Calculated properties

formula	symmetry	case	method	elastic strain energy [meV/atom]	average in-plane normal stress (+ tensile, − compressive) [GPa]
wurtzite magnesium telluride	-	-1% biaxial strain in the (0001) plane	GGA-PBE	1.356	-0.619
Ge2NiPd	Pmn21, orthorhombic	+2.25% biaxial strain in the (001) plane	SevenNet-l3i5 (machine-learned potential)	5.353	2.513
Ga3InO6	R3, rhombohedral	+3% biaxial strain in the (0001) plane, other dimensions held	GFN1-xTB (tight binding)	18.25	8.097
Sc3AlN4	I4/mmm	-0.5% biaxial strain in the (001) plane	PET-MAD-S 1.6 (machine-learned potential)	0.758	-2.294